compound	case	theory	remark	reactive adsorption energy from the gas (negative if exothermic) [eV]
SiHCl3 on the Si0.5Ge0.5(100) surface bearing OH on Si and H on Ge of every dimer in the alternate-side configuration	coverage 0.82 per nm², reacted: split into SiOHCl3 (with OH from the surface, unbound) and H (on Si), 1 Si-H bond opened	RPBE-D3//r2SCAN+rVV10	not checked against measurements; one random arrangement of the alloy; other products may be lower	-0.85
MoCl5 adsorbed on hydroxylated bixbyite In2O3(111) with 3.4 × 10¹⁴ bridging OH per cm²	coverage 0.56 per nm², reacted: split into MoOCl4 (with O from the surface, on In and O) and Cl (on In), 1 Mo-Cl bond opened	r2SCAN+rVV10	not checked against measurements; other products may be lower	-4.29